the gas-phase reaction BMe2(OCH2CF3) → BMe2 + OCH2CF3 was studied in CCSD(T)//PBE0-D3(BJ) (remark: not checked against measurements), where its bond dissociation energy at 298 K (as an enthalpy) equals 582.2 kJ/mol. Within r²SCAN-D4//PBE0-D3(BJ), the gas-phase reaction La(Me-amd)3 → La(Me-amd)2 + Me-amd (Me-amd: N,N'-dimethylacetamidinato) (remark: not checked against measurements) is found to have a bond dissociation energy at 298 K (as an enthalpy) of 419.2 kJ/mol. Within PBE0-D3(BJ), the gas-phase reaction BHMe2 → BHMe + Me (remark: not checked against measurements) is found to have a bond dissociation energy at 298 K (as an enthalpy) of 428.4 kJ/mol and a ΔS(298 K, 1 bar) for the reaction of 154 J/(mol K). the gas-phase reaction ZnCpCl → ZnCp + Cl was studied in PBE0-D3(BJ), where its bond dissociation energy at 298 K (as an enthalpy) equals 420.7 kJ/mol and its ΔS(298 K, 1 bar) for the reaction equals 132 J/(mol K). Within ωB97M(2)//PBE0-D3(BJ), the gas-phase reaction Ta(NEt)Me3 → Ta(NEt)Me2 + Me is found to have a bond dissociation energy at 298 K (as an enthalpy) of 342.9 kJ/mol. the gas-phase reaction SnMe3(CH2Ph) → SnMe3 + CH2Ph was studied in ωB97M(2)//PBE0-D3(BJ), where its bond dissociation energy at 298 K (as an enthalpy) equals 253.5 kJ/mol. Within r²SCAN-D4//PBE0-D3(BJ), the gas-phase reaction HfCl2(OiPr)2 → HfCl(OiPr)2 + Cl (remark: not checked against measurements) is found to have a bond dissociation energy at 298 K (as an enthalpy) of 515.5 kJ/mol. Within ωB97M(2)//PBE0-D3(BJ), the gas-phase reaction GeMe2(NH2)2 → GeMe(NH2)2 + Me is found to have a bond dissociation energy at 298 K (as an enthalpy) of 333.7 kJ/mol. Within r²SCAN-D4//PBE0-D3(BJ), the gas-phase reaction GaMe2(SiH3) → GaMe2 + SiH3 (remark: not checked against measurements) is found to have a bond dissociation energy at 298 K (as an enthalpy) of 270.5 kJ/mol. Within CCSD(T)//PBE0-D3(BJ), the gas-phase reaction Si(NMe2)(OMe)3 → Si(OMe)3 + NMe2 (remark: not checked against measurements) is found to have a bond dissociation energy at 298 K (as an enthalpy) of 433.5 kJ/mol. the gas-phase reaction Co(dmae)3 → Co(dmae)2 + dmae (dmae: 2-dimethylaminoethoxo) was studied in ωB97M-V//PBE0-D3(BJ) (remark: not checked against measurements; a ground state's spin is unsure), where its bond dissociation energy at 298 K (as an enthalpy) equals 152.6 kJ/mol, its Gibbs energy change on reaction at 298 K and 1 bar equals 93 kJ/mol, its Gibbs energy change on reaction at 500 K and 1 bar equals 50 kJ/mol and its Gibbs energy change on reaction at 700 K and 1 bar equals 7 kJ/mol. Within PBE0-D3(BJ), the gas-phase reaction Te(hmds)2 → Te(hmds) + hmds (hmds: bis(trimethylsilyl)amido) (remark: not checked against measurements) is found to have a bond dissociation energy at 298 K (as an enthalpy) of 234.9 kJ/mol and a ΔS(298 K, 1 bar) for the reaction of 252 J/(mol K). the gas-phase reaction AlH2(NHtBu) → AlH2 + NHtBu was studied in PBE0-D3(BJ) (remark: not checked against measurements), where its bond dissociation energy at 298 K (as an enthalpy) equals 407.6 kJ/mol and its ΔS(298 K, 1 bar) for the reaction equals 176 J/(mol K). Within r²SCAN-D4//PBE0-D3(BJ), the gas-phase reaction Cu(acac)(CO) → Cu(acac) + CO (acac: acetylacetonato) (remark: this method missed its lab check) is found to have a bond dissociation energy at 298 K (as an enthalpy) of 202.3 kJ/mol. Within r²SCAN-D4//PBE0-D3(BJ), the gas-phase reaction VBr2 → VBr + Br is found to have a bond dissociation energy at 298 K (as an enthalpy) of 395.9 kJ/mol. Within ωB97M-V//PBE0-D3(BJ), the gas-phase reaction SiHCl3 → SiHCl2 + Cl is found to have a bond dissociation energy at 298 K (as an enthalpy) of 467.1 kJ/mol, a Gibbs energy change on reaction at 298 K and 1 bar of 423 kJ/mol, a Gibbs energy change on reaction at 500 K and 1 bar of 393 kJ/mol and a Gibbs energy change on reaction at 700 K and 1 bar of 363 kJ/mol. the gas-phase reaction Hf(NMe2)4(NH3) → Hf(NMe2)4 + NH3 was studied in ωB97M(2)//PBE0-D3(BJ) (remark: not checked against measurements), where its bond dissociation energy at 298 K (as an enthalpy) equals 42.8 kJ/mol. Within ωB97M(2)//PBE0-D3(BJ), the gas-phase reaction Se(OtBu)2 → Se(OtBu) + OtBu (remark: not checked against measurements) is found to have a bond dissociation energy at 298 K (as an enthalpy) of 254.3 kJ/mol. Within PBE0-D3(BJ), the gas-phase reaction CoCp(CO)2 → CoCp(CO) + CO (remark: this method missed its lab check) is found to have a bond dissociation energy at 298 K (as an enthalpy) of 135.3 kJ/mol and a ΔS(298 K, 1 bar) for the reaction of 165 J/(mol K). the gas-phase reaction W(C6H6)(CO)3 → W(C6H6)(CO)2 + CO was studied in PBE0-D3(BJ) (remark: this method missed its lab check; a ground state's spin is unsure), where its bond dissociation energy at 298 K (as an enthalpy) equals 267.8 kJ/mol and its ΔS(298 K, 1 bar) for the reaction equals 158 J/(mol K). the gas-phase reaction InH2(NMe2) → InH(NMe2) + H was studied in ωB97M(2)//PBE0-D3(BJ) (remark: not checked against measurements), where its bond dissociation energy at 298 K (as an enthalpy) equals 303.4 kJ/mol. Within ωB97M(2)//PBE0-D3(BJ), the gas-phase reaction NbHCl4 → NbCl4 + H (remark: not checked against measurements) is found to have a bond dissociation energy at 298 K (as an enthalpy) of 189.0 kJ/mol. Within r²SCAN-D4//PBE0-D3(BJ), the gas-phase reaction InCl2(NHtBu) → InCl2 + NHtBu (remark: not checked against measurements) is found to have a bond dissociation energy at 298 K (as an enthalpy) of 240.8 kJ/mol. the gas-phase reaction GaH3(NH2Me) → GaH3 + MeNH2 was studied in PBE0-D3(BJ) (remark: this method missed its lab check), where its bond dissociation energy at 298 K (as an enthalpy) equals 98.5 kJ/mol and its ΔS(298 K, 1 bar) for the reaction equals 137 J/(mol K).